DD-r2SCAN gives a pair made of a Cd dopant on a Ga site and a native Ga interstitial in GaN (ground-state configuration in each charge state) (remark: not checked against measurements) a relaxation volume in charge state +2 with the Fermi level at the valence band maximum of 20.8 Å³, a relaxation volume at charge +2, Fermi level at the bottom of the conduction band of 32.9 Å³, a gradient of formation energy against tensile biaxial strain, (001) plane, charge +2, p-type limit (E$_{F}$ at VBM) of -394 meV/%, a lowest slope of formation energy vs. tensile strain among defect orientations, uniaxial stress along [100], charge +2, Fermi level at the valence band maximum of -139 meV/% and a max. dE_f/dε over orientations (uniaxial stress ∥ [100], tensile ε > 0, q = +2, E$_{F}$ = E$_{VBM}$) of -121 meV/%.
DD-r2SCAN gives Tc on Sn's site in rutile SnO2 [P42/mnm] (in its lowest form at each charge) (remark: not checked against measurements) a relaxation volume in charge state +2 with the Fermi level at the valence band maximum of -5.4 Å³ and a relaxation volume at charge +2, Fermi level at the bottom of the conduction band of 11.9 Å³.
DD-r2SCAN predicts that a pair made of an Al dopant on a Zn site and an Al dopant on a Zn site in zinc-blende ZnS (ground-state configuration in each charge state) (remark: the pair may not be bound; not checked against measurements) has a relaxation volume in charge state +2 with the Fermi level at the valence band maximum of 6.8 Å³, a relaxation volume at charge +2, Fermi level at the bottom of the conduction band of 26.5 Å³, a min. slope of formation energy vs. (001) biaxial tensile strain across orientational variants of the defect, q = +2, E$_{F}$ = VBM of -29 meV/%, a (dE_f/dε_∥)_max over orientations, (001) biaxial strain, tension positive, q = +2, E$_{F}$ = E$_{VBM}$ of -24 meV/%, a lowest slope of formation energy vs. tensile strain among defect orientations, uniaxial stress along [110], charge +2, Fermi level at the valence band maximum of -15 meV/% and a max. dE_f/dε over orientations (uniaxial stress ∥ [110], tensile ε > 0, q = +2, E$_{F}$ = E$_{VBM}$) of -11 meV/%.
DD-r2SCAN gives Mg on Al's site next to Zn on Al's site in α-Al2O3 [R-3c] (in its lowest form at each charge) (remark: not checked against measurements) a relaxation volume in charge state +1 with the Fermi level at the valence band maximum of 11.9 Å³ and a relaxation volume at charge +1, Fermi level at the bottom of the conduction band of 19.9 Å³.
r2SCAN predicts that a pair made of a Ga dopant on a Si site and interstitial H in 4H-SiC (ground-state configuration in each charge state) (remark: not checked against measurements) has a relaxation volume of the defect with charge 0 of 7.6 Å³, a biaxial strain coefficient of the formation energy, (001) plane, tensile strain positive, charge state q = 0 of -188 meV/%, a strain derivative of the defect formation energy for uniaxial stress along [100] (tensile strain positive), charge state 0, minimum over defect orientations of -110 meV/% and a maximum ∂E$_{form}$/∂ε over orientations, uniaxial tension along [100] with lateral relaxation, charge state 0 of -51 meV/%.